DFT results

When CaNb3O6 in Immm is calculated with r²SCAN+rVV10, the bulk modulus is 191 GPa.